First-principles data

formula, space group, system, functional, binding energy of the lowest Q = 0 exciton [eV], refractive index at 589 nm including excitonic effects
NbAlBa₂O₆, No. 225, "(111) in-plane biaxial strain of +2%, no out-of-plane cell relaxation", HSE06+BSE, 0.764, 2.255